Formula	Case	Functional	Remark	Electric quadrupole interaction constant C_Q(⁶⁷Zn) [MHz]
non-crystalline InGaZnO4 formed by cooling at 270 kelvin per picosecond	Zn atom (bonded to 5 O; 3.52 Å from the defect) at an O vacancy (charge 0; the missing O was bonded to 2 In and 2 Zn; nearest metals In at 1.4 Å, Zn at 2.0 Å, Zn at 2.0 Å, Zn at 3.3 Å and Ga at 3.3 Å)	LAK on r2SCAN geometries	such values missed their lab check; a learned potential made the glass; the structure isn't a minimum in HSE06; includes a lasting rearrangement of the glass	-16.3